First-principles data

The (110) face of Be2BPN4 (space group #121) was studied in r2SCAN (remark: may be polar), where its surface energy equals 3.02 J/m².
The (310) face of Sm5NiBi2 (space group #140) was studied in r2SCAN, where its surface energy equals 0.86 J/m².
Within r2SCAN, Co2SiP (space group #14) is found to have a volume of 11.3 Å³ per atom.
The (001) face of beryllium hydrogencarbonate (Be(HCO3)2) (space group #15) was studied in G0W0 from r2SCAN, with the vacuum from r2SCAN, where its ionisation energy by G0W0 equals 10.69 eV and its electron affinity by G0W0 equals 0.01 eV.